Crystal & Method & Result \\
\hline
formation of H$_3$Si–CF(OCH$_3$)–SbH$_2$ from CF(OCH$_3$) and H$_3$Si–SbH$_2$ by insertion & OrbMol (a learned potential, on PBE0 structures) & dissociation energy of the complex back to reactants 12.37 kJ mol⁻¹; insertion TS energy relative to isolated reactants 48.63 kJ mol⁻¹; ΔE$_{rxn}$ -120.34 kJ mol⁻¹ \\
oxidative addition of the H$_3$Si–Cl bond to GaH & ωB97M-V (Psi4) & dissociation energy of the complex back to reactants 16.12 kJ mol⁻¹; insertion TS energy relative to isolated reactants 51.04 kJ mol⁻¹; ΔE$_{rxn}$ -100.74 kJ mol⁻¹ \\
formation of H$_3$Si–CFI–OH from CFI and H$_3$Si–OH by insertion & r2SCAN (Psi4) & dissociation energy of the complex back to reactants 10.05 kJ mol⁻¹; insertion TS energy relative to isolated reactants 1.60 kJ mol⁻¹ \\
formation of H$_3$Si–AlCl–NH$_2$ from AlCl and H$_3$Si–NH$_2$ by insertion & CCSD(T) at the basis limit & dissociation energy of the complex back to reactants 32.84 kJ mol⁻¹; insertion TS energy relative to isolated reactants 62.34 kJ mol⁻¹; ΔE$_{rxn}$ -118.51 kJ mol⁻¹ \\
formation of H$_3$Si–SiH(OH)–OH from SiH(OH) and H$_3$Si–OH by insertion & OrbMol (a learned potential, on PBE0 structures) & dissociation energy of the complex back to reactants 35.14 kJ mol⁻¹; insertion TS energy relative to isolated reactants 0.33 kJ mol⁻¹; ΔE$_{rxn}$ -181.99 kJ mol⁻¹ \\
oxidative addition of the H$_3$Si–F bond to AlF & ωB97M-V (Psi4, def2-TZVPD) & dissociation energy of the complex back to reactants 14.31 kJ mol⁻¹; ΔE$_{rxn}$ -98.59 kJ mol⁻¹ \\
the insertion of AlCl into H3Si-Br & OrbMol (a learned potential, on PBE0 structures) & dissociation energy of the complex back to reactants 16.40 kJ mol⁻¹; insertion TS energy relative to isolated reactants 68.33 kJ mol⁻¹; ΔE$_{rxn}$ -126.77 kJ mol⁻¹ \\
formation of H$_3$Ge–Si(SH)(NH$_2$)–NHSiH$_3$ from Si(SH)(NH$_2$) and H$_3$Ge–NHSiH$_3$ by insertion & OrbMol (a learned potential, on PBE0 structures) & dissociation energy of the complex back to reactants 21.79 kJ mol⁻¹; insertion TS energy relative to isolated reactants 26.02 kJ mol⁻¹; ΔE$_{rxn}$ -183.63 kJ mol⁻¹ \\
oxidative addition of the H$_3$Si–F bond to Al(OH) & CCSD(T) at the basis limit & dissociation energy of the complex back to reactants 10.35 kJ mol⁻¹; insertion TS energy relative to isolated reactants 65.34 kJ mol⁻¹; ΔE$_{rxn}$ -130.01 kJ mol⁻¹ \\
the insertion of AlCl into H3Ge-Cl & ωB97M-V (PySCF, def2-TZVPD) & dissociation energy of the complex back to reactants 18.03 kJ mol⁻¹; ΔE$_{rxn}$ -164.03 kJ mol⁻¹ \\
oxidative addition of the ClH$_2$Si–Cl bond to SiCl$_2$ & CCSD(T) at the basis limit & dissociation energy of the complex back to reactants 12.39 kJ mol⁻¹; insertion TS energy relative to isolated reactants 43.47 kJ mol⁻¹; ΔE$_{rxn}$ -136.18 kJ mol⁻¹ \\
oxidative addition of the ClH$_2$Si–Br bond to Al(CH$_3$) & CCSD(T) at the basis limit & dissociation energy of the complex back to reactants 10.34 kJ mol⁻¹; insertion TS energy relative to isolated reactants 17.13 kJ mol⁻¹; ΔE$_{rxn}$ -186.62 kJ mol⁻¹ \\
oxidative addition of the H$_3$Si–Cl bond to CF$_2$ & CCSD(T) at the basis limit & dissociation energy of the complex back to reactants 5.12 kJ mol⁻¹; insertion TS energy relative to isolated reactants 54.08 kJ mol⁻¹; ΔE$_{rxn}$ -87.15 kJ mol⁻¹ \\
oxidative addition of the ClH$_2$Si–Cl bond to GeHCl & OrbMol (a learned potential, on PBE0 structures) & dissociation energy of the complex back to reactants 26.79 kJ mol⁻¹; ΔE$_{rxn}$ -91.28 kJ mol⁻¹ \\
the insertion of SiH(SH) into H3Sn-I & CCSD(T) at the basis limit & dissociation energy of the complex back to reactants 25.29 kJ mol⁻¹; insertion TS energy relative to isolated reactants -3.04 kJ mol⁻¹; ΔE$_{rxn}$ -162.31 kJ mol⁻¹ \\
oxidative addition of the H$_3$Ge–Cl bond to BCl & MP2 (PySCF, basis: jun-cc-pV(Q+d)Z) & dissociation energy of the complex back to reactants 9.83 kJ mol⁻¹; insertion TS energy relative to isolated reactants 31.31 kJ mol⁻¹; ΔE$_{rxn}$ -289.88 kJ mol⁻¹ \\